DFT results

When O'3-NaNiO2 in C2/m (double counting: following, kelvin: 300) is calculated with PBEsol+DMFT at 300 K, paramagnetic, the paramagnet's largest lasting local moment along one axis by DMFT is 1.0 μB and the largest instantaneous local moment along one axis by DMFT is 1.34 μB.

When barium cobalt orthosilicate in P6_3, No. 173 (double counting: following, kelvin: 1200) is calculated with PBEsol+DMFT at 1200 K, paramagnetic, the paramagnet's largest lasting local moment along one axis by DMFT is 2.9 μB and the largest instantaneous local moment along one axis by DMFT is 2.89 μB.

When LiMnCl3 in R-3, No. 148 (double counting: following, kelvin: 600) is calculated with PBEsol+DMFT at 600 K, paramagnetic, the paramagnet's largest lasting local moment along one axis by DMFT is 4.9 μB and the largest instantaneous local moment along one axis by DMFT is 4.87 μB.

We ran PBEsol+DMFT at 600 K with a fixed double counting, paramagnetic on CrV3O6 in P1, No. 1 (double counting: fixed, kelvin: 600) and found that its paramagnet's largest lasting local moment along one axis by DMFT is 2.9 μB and its largest instantaneous local moment along one axis by DMFT is 3.04 μB.

We ran PBEsol+DMFT at 600 K, paramagnetic on distrontium copper trioxide in Immm, No. 71 (double counting: following, kelvin: 600) and found that its paramagnet's largest lasting local moment along one axis by DMFT is 0.8 μB and its largest instantaneous local moment along one axis by DMFT is 0.92 μB.

When cobalt(II) aluminate in Fd-3m, No. 227 (double counting: following, kelvin: 600) is calculated with PBEsol+DMFT at 600 K, paramagnetic, the paramagnet's largest lasting local moment along one axis by DMFT is 2.9 μB and the largest instantaneous local moment along one axis by DMFT is 2.89 μB.

We ran PBEsol+DMFT at 600 K, paramagnetic on dicalcium cuprate in Immm, No. 71 (double counting: following, kelvin: 600) and found that its paramagnet's largest lasting local moment along one axis by DMFT is 0.8 μB and its largest instantaneous local moment along one axis by DMFT is 0.92 μB.

We ran PBEsol+DMFT at 600 K with a fixed double counting, paramagnetic on Na6PdI8 in Fm-3m, No. 225 (double counting: fixed, kelvin: 600) and found that its paramagnet's largest lasting local moment along one axis by DMFT is 0.8 μB and its largest instantaneous local moment along one axis by DMFT is 1.10 μB.

We ran PBEsol+DMFT at 600 K with a fixed double counting, paramagnetic on Ba2CoMnO6 in C2/m, No. 12 (double counting: fixed, kelvin: 600) and found that its paramagnet's largest lasting local moment along one axis by DMFT is 2.8 μB and its largest instantaneous local moment along one axis by DMFT is 3.06 μB.

We ran PBEsol+DMFT at 600 K, paramagnetic on CoGaAlO4 in Imma, No. 74 (double counting: following, kelvin: 600) and found that its paramagnet's largest lasting local moment along one axis by DMFT is 2.9 μB and its largest instantaneous local moment along one axis by DMFT is 2.90 μB.

We ran PBEsol+DMFT at 600 K with J = 0.7 eV and a fixed double counting, paramagnetic on KCo2Te2 in Cmmm, No. 65 (j: 0.7, double counting: fixed, kelvin: 600) and found that its paramagnet's largest lasting local moment along one axis by DMFT is 1.0 μB and its largest instantaneous local moment along one axis by DMFT is 1.64 μB.

When NaMnCl3 in R-3 (u: 6.2, double counting: following, kelvin: 600) is calculated with PBEsol+DMFT at 600 K with U = 6.2 eV, paramagnetic, the paramagnet's largest lasting local moment along one axis by DMFT is 4.9 μB and the largest instantaneous local moment along one axis by DMFT is 4.88 μB.

When VIBr2 in P-1, No. 2 (double counting: following, kelvin: 600) is calculated with PBEsol+DMFT at 600 K, paramagnetic, the paramagnet's largest lasting local moment along one axis by DMFT is 2.1 μB.

We ran PBEsol+DMFT at 600 K with a fixed double counting, paramagnetic on CdI2-type cobaltous iodide (double counting: fixed, kelvin: 600) and found that its paramagnet's largest lasting local moment along one axis by DMFT is 2.3 μB and its largest instantaneous local moment along one axis by DMFT is 2.41 μB.

We ran PBEsol+DMFT at 600 K with a fixed double counting, paramagnetic on NiFeS4 in P2_1/c, No. 14 (double counting: fixed, kelvin: 600) and found that its paramagnet's largest lasting local moment along one axis by DMFT is 0.6 μB and its largest instantaneous local moment along one axis by DMFT is 1.49 μB.

We ran PBEsol+DMFT at 600 K, paramagnetic on trisodium hexafluorochromate in R3, No. 146 (double counting: following, kelvin: 600) and found that its paramagnet's largest lasting local moment along one axis by DMFT is 2.9 μB and its largest instantaneous local moment along one axis by DMFT is 3.01 μB.